DFT results

Compound & Space group & Case & Theory & Result \\
\hline
γ-gallium selenide & - & 2D form, thickness of 2 layers & rVV10 & energy of cleavage 0.3 J/m^2 \\
monoclinic NiSeS(001) slab & #14 & d$_{slab}$ = 11.4 Å & DFT-PBEsol & density of states N(E) averaged over approximately E$_{F}$ ± 0.2 eV 0.694 states/eV per atom \\